Computed values

Ba2CaMgCd2N2As2 (space group Cm) by DFT-PBEsol → formation enthalpy -0.6 eV atom⁻¹
Ru4AuGa5 (space group P4/mmm) by SG4 → formation enthalpy -0.3 eV atom⁻¹
MgGeN2 (space group Cm) by PBEsol+D3 (remark: doubtful: it includes the strain energy of another functional's geometry) → formation enthalpy -0.7 eV atom⁻¹
LiTaOsSn (space group F-43m) by optB88-vdW → formation enthalpy -0.3 eV atom⁻¹
Sc4CoCu2Ga (space group R-3m) by DFT-r2SCAN → formation enthalpy -0.4 eV atom⁻¹
ScAgNiGa (space group P-3m1) by PET-OMat-S (machine-learned potential) → formation enthalpy -0.4 eV atom⁻¹
PdNiCuSn (space group Pmmm) by MACE-MPA-0 (machine-learned potential) → formation enthalpy -0.2 eV atom⁻¹
V3FeAl2C2 (space group P3m1) by DFT-PBEsol → formation enthalpy -0.4 eV atom⁻¹
FrRbMnF5 (space group Pmmm) by DFT-PBEsol → formation enthalpy -2.7 eV atom⁻¹
Zr2Zn3Al3 (space group Pmmm) by DFT-HSE06 (remark: doubtful: it includes the strain energy of another functional's geometry) → formation enthalpy -0.5 eV atom⁻¹
LaAu (space group R-3m) by PET-OMat-S (machine-learned potential) (remark: doubtful: it relaxed to a cell whose proportions differ from the given one's by over 8%) → formation enthalpy -0.7 eV atom⁻¹
PbSnZnS3 (space group I4mm) by DFT-HSE06 (remark: doubtful: it includes the strain energy of another functional's geometry) → formation enthalpy -0.5 eV atom⁻¹